At the rev-vdW-DF2 level, PdTe4Ti (P-3m1, trigonal) (on the lattice of HfPdTe4) shows a resistivity times mean free path, ρλ (along c) of 63.70 10⁻¹⁶ Ω m².
According to DFT-PBE, V2N (P42/mnm) (on the lattice of Ti2N) has a resistivity times mean free path, ρλ (along c) of 9.790 10⁻¹⁶ Ω m².
At the DFT-PBE level, NiRuSi3 (I4mm, tetragonal) shows a resistivity times mean free path, ρλ (along c) of 21.29 10⁻¹⁶ Ω m².
At the DFT-PBE level, CaGa4 (I4/mmm, tetragonal) (on the lattice of NaGa4) shows a resistivity times mean free path, ρλ (along c) of 22.64 10⁻¹⁶ Ω m².
According to DFT-PBEsol, MgRhGe3 (I4mm) (on the lattice of LaRhGe3) has a resistivity times mean free path, ρλ (along c) of 13.12 10⁻¹⁶ Ω m².
According to DFT-PBE, AlB2-type B2Zr (P6/mmm, hexagonal) (remark: doubtful) has a resistivity times mean free path, ρλ (along c) of 24.98 10⁻¹⁶ Ω m².
At the DFT-PBE level, Al2CuNi (R3m, rhombohedral) shows a resistivity times mean free path, ρλ (along c) of 10.36 10⁻¹⁶ Ω m².
At the PBE+D3(BJ) level, MoS3TeZr (P3m1, trigonal) shows a resistivity times mean free path, ρλ (along c) of 327.6 10⁻¹⁶ Ω m².
According to DFT-PBE, YAu2P2 (I4/mmm) (on the lattice of YNi2P2) has a resistivity times mean free path, ρλ (along c) of 6.862 10⁻¹⁶ Ω m².
At the RPBE level, α-Mg shows a resistivity times mean free path, ρλ (along c) of 9.063 10⁻¹⁶ Ω m².
At the PBE+D3(BJ) level, NbSe2 (P63/mmc) shows a resistivity times mean free path, ρλ (along c) of 41.92 10⁻¹⁶ Ω m².
At the DFT-PBEsol level, α-ThSi2-type LaSi2 (I41/amd) shows a resistivity times mean free path, ρλ (along c) of 11.83 10⁻¹⁶ Ω m².
According to DFT-PBE, HfN3Nb2 (I4/mmm, tetragonal) (on the lattice of HfZr2N3) has a resistivity times mean free path, ρλ (along c) of 208.3 10⁻¹⁶ Ω m².
At the DFT-PBEsol level, PtNiSi3 (P3m1) shows a resistivity times mean free path, ρλ (along c) of 9.805 10⁻¹⁶ Ω m².
At the DFT-PBEsol level, AlRh (P6_3/mmc, hexagonal) shows a resistivity times mean free path, ρλ (along c) of 5.717 10⁻¹⁶ Ω m².
According to LAK, ε-H2Ti has a resistivity times mean free path, ρλ (along c) of 15.73 10⁻¹⁶ Ω m² and an energy relative to the fluorite structure of -4.33 meV/atom.